bilayer of H-WSeTe (Se-W-Te from the bottom) on H-WSeTe (Te-W-Se from the bottom) sliding from AbA BaB to AbA CbC stacking, sites lettered from the bottom, anions in capitals by optB86b-vdW (remark: not checked against measurements) => a (constrained to the monolayer lattice constant aML) 3.410 angstrom
bilayer of GaSe-type Ga2SeTe (Te-Ga-Ga-Se from the bottom) on SnSe2 sliding from AbC AccA to AbC BaaB stacking, sites lettered from the bottom, anions in capitals, strained to a common lattice by rev-vdW-DF2 (remark: not checked against measurements) => lattice constant 3.892 angstrom
bilayer of GaSe-type GaInS2 (S-In-Ga-S from the bottom) on SnSe2 sliding from AbC AbbA to AbC BccB stacking, sites lettered from the bottom, anions in capitals, strained to a common lattice by optB86b-vdW (remark: not checked against measurements) => lattice constant 3.774 angstrom, change in the electrostatic potential offset (upper vacuum plateau minus lower) 4.6 mV, 2D switchable OOP polarization (half the absolute change in dipole moment per area) 0.021 pC/m
5-layer stack of InSe in AbbA BccB CaaC BccB AbbA stacking, sites lettered from the bottom, anions in capitals by rev-vdW-DF2 (remark: not checked against measurements) => a (constrained to the monolayer lattice constant aML) 4.035 angstrom, electrostatic potential difference (vacuum above minus vacuum below) 0.0 mV, vertical 2D polarization (up is positive) 0.000 pC/m
antiparallel (AP) bilayer with MgCl2 above PtS2 in the sliding transition from initial AbC AcB to final AbC BaC stacking, sites lettered from the bottom, anions in capitals, strained to a common lattice by optB86b-vdW (remark: not checked against measurements) => lattice constant 3.570 angstrom, change in the electrostatic potential offset (upper vacuum plateau minus lower) -52.6 mV, 2D switchable OOP polarization (half the absolute change in dipole moment per area) 0.233 pC/m, ideal interlayer shear strength for sliding from AbC AcB stacking 293 MPa
a 6-layer stack of BN in Ab Bc Ca Bc Ab Bc stacking, sites lettered from the bottom, anions in capitals by rev-vdW-DF2 (remark: not checked against measurements) => a (constrained to the monolayer lattice constant aML) 2.509 angstrom, electrostatic potential difference (vacuum above minus vacuum below) 133.1 mV, vertical 2D polarization (up is positive) 1.178 pC/m
parallel bilayer of MoSi2N4 sliding from AbBcBbA BcCaCcB to AbBcBbA CaAbAaC stacking, under a vertical pressure of 4 GPa, sites lettered from the bottom, anions in capitals by optB86b-vdW (remark: not checked against measurements) => a (constrained to the monolayer lattice constant aML) 2.903 angstrom, change in the electrostatic potential offset (upper vacuum plateau minus lower) -513.8 mV, 2D switchable OOP polarization (half the absolute change in dipole moment per area) 2.275 pC/m, maximum lateral force per unit area during interlayer sliding 1035 MPa, second-order 2D elastic constant C11 of a single sheet 539.1 N/m, second-order 2D elastic constant C12 of a single sheet 155.6 N/m
bilayer of GaSe-type In2SeTe (Se-In-In-Te from the bottom) on GaSe-type In2SeTe (Te-In-In-Se from the bottom) sliding from AbbA BaaB to AbbA CbbC stacking, sites lettered from the bottom, anions in capitals by rev-vdW-DF2 (remark: not checked against measurements) => a (constrained to the monolayer lattice constant aML) 4.183 angstrom